1. CsPbBr3 (space group Pnma), (010) surface, 9.0 Å film: LDA conduction band minimum below the vacuum level 3.03 eV
2. rhombohedral ordered K₀.₈Na₀.₂Cl(112̄0) (space group R3̄m), 6.6 Å slab: WC conduction band minimum below the vacuum level 0.82 eV